Simulation summary

Crystal	Symmetry	Case	Theory	Remark	Isotropic ⁶⁹Ga hyperfine coupling a [MHz]	Axial ⁶⁹Ga hyperfine coupling b (A∥ = a + 2b) [MHz]
wurtzite GaN	P63mc	interstitial Rh, charge 0, spin 1/2, about C1 symmetry, nucleus: Ga with 3 N at 1.87 to 2.23 Å and 1 Rh at 2.21 Å, 2.21 Å from the atom with the most spin	DD-PBE0 on HSE06 geometries	the isotropic part lacks core polarization	59.7	4.35
beta-Ga2O3	-	defect pair of Ca replacing Ga and a Ga-site vacancy, charge -1, spin 1/2, on the Ga site with 4 O at a mean 1.84 Å and the Ga site with 6 O at a mean 2.00 Å, about C1 symmetry, nucleus: Ga with 5 O at 1.87 to 2.05 Å, 3.85 Å from the atom with the most spin	HSE06 hybrid DFT	the isotropic part lacks core polarization	-7.05	0.65
zinc-blende GaP	-	defect pair of Te replacing P and a Ga-site vacancy, charge +1, spin 3/2, about C3v symmetry, nucleus: Ga with 3 P at 2.34 to 2.35 Å and 1 Te at 2.68 Å, 4.58 Å from the atom with the most spin, mean of 3 alike	DD-PBE0 on HSE06 geometries	the ground state is unsure; the isotropic part lacks core polarization	3.70	2.58
zinc-blende GaAs	F-43m	Pd on Ga's site, charge 0, spin 3/2, about Td symmetry, nucleus: Ga with 4 As at 2.45 Å, 6.92 Å from the atom with the most spin, mean of 12 alike	DD-PBE0 on HSE06 geometries	the ground state is unsure; the isotropic part lacks core polarization	0.95	0.20